Calculated properties

According to DFT-PBE, corundum-type Ga₂O₃(0001) (6.8 Å thick layer) has an E_vac − E_VBM of 7.07 eV.

According to DFT (LDA), GeSe₂(110) in #122 (12.9 Å thick layer) has an electron affinity of 4.72 eV.

According to DFT-PBEsol, AlRu in #166 (-1.5% biaxial strain in the (111) plane) has a near-Fermi-level density of states (DOS, window half-width ≈ 0.4 eV) of 0.712 states/eV per atom.

According to r²SCAN+D3(BJ), Al_{Sn} (next to 3 S and 3 Se) in Sn₂TiS₄Se₂ in #156 (Al doping level: 12.5%) (remark: doubtful) has a net spin magnetisation per cell of 0.171 μ_B and a largest on-site spin moment of 0.023 μ_B.

At the LAK level, Vac_{Al}× in AlCaAs in #156 (27-atom supercell, referenced to the pure elements) (remark: doubtful: it includes the strain energy of another functional's geometry) shows a defect formation enthalpy ΔHf of 0.40 eV.

According to DFT-PBEsol, Mnᵢ× in MnS in #166 (28 atoms per supercell) has a net spin magnetisation per cell of 3 μ_B.

According to DFT-PBEsol, BiAl₃O₆ in #146 has a C33 of 313.6 GPa, a C44 of 82.79 GPa, a highest zone-center phonon frequency of the computed cell of 734.2 cm^-1, a ν (Hill average) of 0.280, an isotropic aggregate VP of 7.027 km/s and a polycrystalline shear wave velocity of 3.885 km/s.

At the DFT-PBE level, a neutral In-on-As antisite (site 2 of 2) in In4BAs2Sb3 in Cm (30-atom cell, from the pure elements) (remark: doubtful: it includes the strain energy of another functional's geometry) shows a defect formation enthalpy ΔHf of 2.10 eV.